Computed values

A P_Si-Y_Hf pair in zircon-type HfSiO4 (C1 geometry, q = -2) was studied in r²SCAN, where its interatomic distance d_P–O from the defect P, averaged over 3 adjacent O atoms equals 1.571 Å and its net integrated spin magnetization equals 0 μ_B.